Simulation summary

Crystal	Space group	Functional	Result
rhombohedral NiFe₂V	R3̄m	r2SCAN	minimum Fe–Fe interatomic distance 2.49 Å; V–Ni nearest-neighbor distance 2.52 Å
monoclinic C₁₈H₂₀N₆O₁₀	C2	r2SCAN+rVV10	minimum C–C interatomic distance 1.38 Å
K2Zn2Te2S	C2/m	r2SCAN+rVV10	Zn–S nearest-neighbor distance 2.27 Å; Zn–Te nearest-neighbor distance 2.68 Å; K–S nearest-neighbor distance 3.09 Å
monoclinic RhGeSb	P2₁/c	r2SCAN	Rh–Ge nearest-neighbor distance 2.44 Å; Rh–Sb nearest-neighbor distance 2.63 Å